Calculated properties

trisodium vanadate (Na3VO4) (Pmn21) by r²SCAN => hydrostatic piezoelectric coefficient 3.5 pC/N, least principal strain coefficient in a field along the polar axis -11.1 pC/N, largest piezoelectric shear coefficient 27.6 pC/N, largest coupling of a shear thickness vibration 21.2 %
lead hafnium oxide (PbHfO3) (R3m) by r²SCAN => hydrostatic piezoelectric coefficient 9.5 pC/N, least principal strain coefficient in a field along the polar axis 2.2 pC/N, largest piezoelectric shear coefficient 56.7 pC/N, largest coupling of a shear thickness vibration 27.9 %
BaTaNbO6 (Pmc21) by r²SCAN => hydrostatic piezoelectric coefficient 18.3 pC/N, largest piezoelectric shear coefficient 62.9 pC/N, largest coupling of a shear thickness vibration 22.4 %
rhombohedral potassium iodate by r²SCAN => hydrostatic piezoelectric coefficient 47.8 pC/N, least principal strain coefficient in a field along the polar axis -7.8 pC/N, largest piezoelectric shear coefficient 59.7 pC/N, largest coupling of a shear thickness vibration 36.2 %
lithium tetraiodozincate (Li2ZnI4) (Pmn21) by r²SCAN+rVV10 => hydrostatic piezoelectric coefficient 1.9 pC/N, least principal strain coefficient in a field along the polar axis -7.5 pC/N, largest piezoelectric shear coefficient 14.4 pC/N, largest coupling of a shear thickness vibration 3.1 %
NaMgCl3 (R3c) by r²SCAN+rVV10 => hydrostatic piezoelectric coefficient 1.0 pC/N, least principal strain coefficient in a field along the polar axis -3.0 pC/N, largest piezoelectric shear coefficient 7.5 pC/N, largest coupling of a shear thickness vibration 1.5 %
Ba3Nd2Y2O9 (R32) by r²SCAN => hydrostatic piezoelectric coefficient 0.0 pC/N, largest piezoelectric shear coefficient 3.9 pC/N, largest coupling of a shear thickness vibration 0.1 %
hexagonal barium dichloride by r²SCAN => hydrostatic piezoelectric coefficient 0.0 pC/N, largest piezoelectric shear coefficient 33.2 pC/N, largest coupling of a shear thickness vibration 15.2 %
Li3VO4 (P63mc) by r²SCAN => hydrostatic piezoelectric coefficient 1.6 pC/N, least principal strain coefficient in a field along the polar axis -4.3 pC/N, largest piezoelectric shear coefficient 12.1 pC/N, largest coupling of a shear thickness vibration 8.5 %
AgGaI4 (I-4) by r²SCAN+rVV10 => hydrostatic piezoelectric coefficient 0.0 pC/N, largest piezoelectric shear coefficient 24.8 pC/N, largest coupling of a shear thickness vibration 2.3 %
RbTaB2O6 (Cm) by r²SCAN => hydrostatic piezoelectric coefficient 6.4 pC/N, largest piezoelectric shear coefficient 60.5 pC/N, largest coupling of a shear thickness vibration 26.2 %
BiCd2O2(AsO4) (Cmc21) by r²SCAN => hydrostatic piezoelectric coefficient 11.3 pC/N, least principal strain coefficient in a field along the polar axis -5.0 pC/N, largest piezoelectric shear coefficient 14.6 pC/N, largest coupling of a shear thickness vibration 4.6 %
Li2Ti2O5 (Ccc2) by r²SCAN => hydrostatic piezoelectric coefficient 0.1 pC/N, least principal strain coefficient in a field along the polar axis -4.2 pC/N, largest piezoelectric shear coefficient 9.6 pC/N, largest coupling of a shear thickness vibration 4.1 %
Ba2H2ICl (P4mm) by r²SCAN+rVV10 => hydrostatic piezoelectric coefficient 14.3 pC/N, least principal strain coefficient in a field along the polar axis -2.8 pC/N, largest piezoelectric shear coefficient 18.4 pC/N, largest coupling of a shear thickness vibration 3.6 %
NaY3SiS7 (P63) by r²SCAN+rVV10 => hydrostatic piezoelectric coefficient 7.8 pC/N, least principal strain coefficient in a field along the polar axis -16.4 pC/N, largest piezoelectric shear coefficient 44.7 pC/N, largest coupling of a shear thickness vibration 18.9 %
SrMgH4 (Cmc21) by r²SCAN => hydrostatic piezoelectric coefficient 6.7 pC/N, least principal strain coefficient in a field along the polar axis -9.6 pC/N, largest piezoelectric shear coefficient 21.9 pC/N, largest coupling of a shear thickness vibration 9.7 %
Li4H3F (P3m1) by r²SCAN => hydrostatic piezoelectric coefficient 12.4 pC/N, least principal strain coefficient in a field along the polar axis -24.3 pC/N, largest piezoelectric shear coefficient 67.5 pC/N, largest coupling of a shear thickness vibration 42.5 %
RbHClF (Ima2) by r²SCAN => hydrostatic piezoelectric coefficient 13.1 pC/N, least principal strain coefficient in a field along the polar axis -18.8 pC/N, largest piezoelectric shear coefficient 38.2 pC/N, largest coupling of a shear thickness vibration 10.9 %
Zr3GeO8 (P-43m) by r²SCAN => hydrostatic piezoelectric coefficient 0.0 pC/N, largest piezoelectric shear coefficient 7.4 pC/N, largest coupling of a shear thickness vibration 2.6 %
Li2CdBr4 (Pmn21) by r²SCAN+rVV10 => hydrostatic piezoelectric coefficient 0.6 pC/N, least principal strain coefficient in a field along the polar axis -14.5 pC/N, largest piezoelectric shear coefficient 31.3 pC/N, largest coupling of a shear thickness vibration 12.0 %
Ba3SnS4 (R3m) by r²SCAN => hydrostatic piezoelectric coefficient 12.0 pC/N, least principal strain coefficient in a field along the polar axis -10.8 pC/N, largest piezoelectric shear coefficient 36.4 pC/N, largest coupling of a shear thickness vibration 9.4 %
wurtzite zinc(II) selenide (P63mc) by r²SCAN => hydrostatic piezoelectric coefficient 0.6 pC/N, least principal strain coefficient in a field along the polar axis -0.4 pC/N, largest piezoelectric shear coefficient 1.6 pC/N, largest coupling of a shear thickness vibration 0.1 %
Na2ZnGeO4 (Pc) by r²SCAN => hydrostatic piezoelectric coefficient 3.9 pC/N, largest piezoelectric shear coefficient 26.0 pC/N, largest coupling of a shear thickness vibration 22.8 %
Y3GaS6 (Cmc21) by r²SCAN => hydrostatic piezoelectric coefficient 1.2 pC/N, least principal strain coefficient in a field along the polar axis -1.4 pC/N, largest piezoelectric shear coefficient 2.9 pC/N, largest coupling of a shear thickness vibration 0.3 %
Hf3GeO8 (P1) by r²SCAN => hydrostatic piezoelectric coefficient 3.3 pC/N, largest piezoelectric shear coefficient 20.5 pC/N, largest coupling of a shear thickness vibration 13.4 %
CaZnAsH (P3m1) by r²SCAN => hydrostatic piezoelectric coefficient 12.5 pC/N, least principal strain coefficient in a field along the polar axis -1.8 pC/N, largest piezoelectric shear coefficient of any cut 17.4 pC/N, largest coupling of a shear thickness vibration 6.6 %
CsIO2F2 (Pca21) by r²SCAN+rVV10 => hydrostatic piezoelectric coefficient 8.1 pC/N, least principal strain coefficient in a field along the polar axis -6.6 pC/N, largest piezoelectric shear coefficient 19.6 pC/N, largest coupling of a shear thickness vibration 6.7 %
β-silver tetraiodocadmate (I-42m) by r²SCAN+rVV10 => hydrostatic piezoelectric coefficient 0.0 pC/N, largest piezoelectric shear coefficient 34.4 pC/N, largest coupling of a shear thickness vibration 10.4 %
La2NSeF (P3m1) by r²SCAN => hydrostatic piezoelectric coefficient 1.0 pC/N, least principal strain coefficient in a field along the polar axis -2.1 pC/N, largest piezoelectric shear coefficient 11.8 pC/N, largest coupling of a shear thickness vibration 2.9 %
BiGaO3 (R3c) by r²SCAN => hydrostatic piezoelectric coefficient 27.6 pC/N, least principal strain coefficient in a field along the polar axis 5.5 pC/N, largest piezoelectric shear coefficient 372.6 pC/N, largest coupling of a shear thickness vibration 74.4 %
Rb2W4O13 (P1) by r²SCAN => hydrostatic piezoelectric coefficient 2.4 pC/N, largest piezoelectric shear coefficient 8.3 pC/N, largest coupling of a shear thickness vibration 1.1 %
CsNbMoO6 (Cc) by r²SCAN => hydrostatic piezoelectric coefficient 25.6 pC/N, largest piezoelectric shear coefficient 111.3 pC/N, largest coupling of a shear thickness vibration 50.0 %